Simulation summary

compound & symmetry & method & result & measured \\
\hline
Sc2SnS5 & Imm2 & r2SCAN meta-GGA & density 3.31 g/cm³; cohesive energy 4.77 eV/atom & - \\
Ga4Si & I4/m & r2SCAN meta-GGA & density 5.82 g/cm³; energy above competing phases 283 meV/atom; cohesive energy 2.92 eV/atom; states at Fermi level 0.38 per eV per atom & - \\
Zn8Se7S & F-43m & HSE06 hybrid DFT & density 5.06 g/cm³; energy above competing phases 5 meV/atom & - \\
Be1 Ni1 Si1 & Pnma & r2SCAN meta-GGA & density 5.24 g/cm³; energy above competing phases 114 meV/atom; cohesive energy 4.66 eV/atom; states at Fermi level 0.24 per eV per atom & - \\
CaTiGe2Se6 & R3 & r2SCAN meta-GGA & density 4.44 g/cm³; energy above competing phases 54 meV/atom; cohesive energy 3.91 eV/atom & - \\
Mn1 O4 Pt1 & P2/c & r²SCAN+U & density 8.75 g/cm³; energy above competing phases 28 meV/atom & - \\
Hg1 Sn1 Sr2 & Fm$\bar{3}$m & r2SCAN meta-GGA & density 6.28 g/cm³; cohesive energy 2.57 eV/atom & - \\
beryllium telluride (BeTe) & P6$_3$mc & r2SCAN meta-GGA & density 5.01 g/cm³; energy above competing phases -463 meV/atom; cohesive energy 3.50 eV/atom & BeTe (F-43m): density 5.09 g/cm³, cohesive energy 661 kJ/mol, or 3.43 eV per atom (heats of formation) \\
As3 Hf2 Rb1 Te6 Zr4 & C2/m & r2SCAN meta-GGA & density 5.96 g/cm³; energy above competing phases -24 meV/atom; cohesive energy 4.87 eV/atom; states at Fermi level 0.38 per eV per atom & - \\
Zn3GeP2Se2 & Pm & r²SCAN+rVV10 & density 4.81 g/cm³; energy above competing phases 69 meV/atom; cohesive energy 3.19 eV/atom & - \\
Na2 Ni1 O4 Pb1 & Pbcm & r²SCAN+U & density 6.50 g/cm³; energy above competing phases 36 meV/atom & - \\
Nb1 O4 Ti1 & P2$_1$2$_1$2 & r2SCAN meta-GGA & density 5.13 g/cm³; energy above competing phases 39 meV/atom; cohesive energy 6.77 eV/atom; states at Fermi level 0.43 per eV per atom & - \\
Sc3Zr2N4 & R-3m & r2SCAN meta-GGA & density 5.23 g/cm³; energy above competing phases 61 meV/atom; cohesive energy 6.60 eV/atom; states at Fermi level 0.32 per eV per atom & - \\
Ge1 Ni2 Sr1 & P6$_3$/mmc & DFT (PBEsol) & density 6.18 g/cm³; states at Fermi level 0.58 per eV per atom & - \\
O8 Si1 Zr3 & I$\bar{4}$2m & r2SCAN meta-GGA & density 5.53 g/cm³; energy above competing phases 47 meV/atom; cohesive energy 7.24 eV/atom & - \\
BaThO3 & R-3c & r2SCAN meta-GGA & density 7.54 g/cm³; energy above competing phases 19 meV/atom; cohesive energy 6.92 eV/atom & BaThO3 (phase not stated): density 7.66 g/cm³ (given as specific gravity) \\
Ga4 K3 Na1 O8 & P2$_1$ & r2SCAN meta-GGA & density 3.84 g/cm³; energy above competing phases 16 meV/atom; cohesive energy 4.36 eV/atom & - \\
Ag1 Cs2 In3 Te6 & C2/c & r2SCAN meta-GGA & density 5.01 g/cm³; energy above competing phases -5 meV/atom; cohesive energy 2.84 eV/atom & - \\
As1 In3 Te3 & Pmm2 & r2SCAN meta-GGA & density 5.49 g/cm³; energy above competing phases 13 meV/atom; cohesive energy 2.83 eV/atom & - \\
Fe3 Pd1 & P4/mmm & r2SCAN meta-GGA & density 8.89 g/cm³; energy above competing phases 13 meV/atom; cohesive energy 4.57 eV/atom; states at Fermi level 0.76 per eV per atom & - \\
Be2 Dy1 Ir3 & P6/mmm & r2SCAN meta-GGA & density 14.63 g/cm³; energy above competing phases 29 meV/atom; states at Fermi level 0.55 per eV per atom & - \\
TlCuO & I41/a & r²SCAN+U & density 7.98 g/cm³; energy above competing phases 27 meV/atom & - \\
AgCdGaSiP2S2 & P-421m & r2SCAN meta-GGA & density 4.27 g/cm³; energy above competing phases 38 meV/atom; cohesive energy 3.50 eV/atom & - \\
Mn2CrTi2O8 & P1 & r²SCAN+U & density 4.70 g/cm³; energy above competing phases 55 meV/atom & - \\
clinometaborite (metaboric acid) & - & r2SCAN meta-GGA & density 2.05 g/cm³; energy above competing phases -11 meV/atom; cohesive energy 5.56 eV/atom & density 2.044 g/cm³ (β (monoclinic)) \\
Cu3 Ga1 S4 & Pmn2$_1$ & r2SCAN meta-GGA & density 4.49 g/cm³; energy above competing phases 14 meV/atom; cohesive energy 3.79 eV/atom; states at Fermi level 0.67 per eV per atom & - \\
ordered Cd$_{0.5}$Zn$_{0.5}$O & Pmc2$_1$ & r2SCAN meta-GGA & density 6.40 g/cm³; energy above competing phases 58 meV/atom; cohesive energy 3.44 eV/atom & - \\
2H-barium cobaltite & - & r²SCAN+U & density 6.13 g/cm³; energy above competing phases -28 meV/atom & density 6.1 g/cm³ (BaNiO3 type) \\
Mg1 N1 Sc3 & Pm$\bar{3}$m & r2SCAN meta-GGA & density 3.11 g/cm³; energy above competing phases -1 meV/atom; states at Fermi level 0.77 per eV per atom & - \\
N4 Re1 Sc3 & Pm$\bar{3}$m & DFT (PBEsol) & density 7.46 g/cm³; energy above competing phases 137 meV/atom; states at Fermi level 0.55 per eV per atom & - \\
CsSb(SO4)2 & P-3 & rev-vdW-DF2 & density 3.68 g/cm³; energy above competing phases 33 meV/atom & - \\
Ca1 Nb2 O4 & Pbcm & r2SCAN meta-GGA & density 5.47 g/cm³; energy above competing phases 17 meV/atom; cohesive energy 6.67 eV/atom & - \\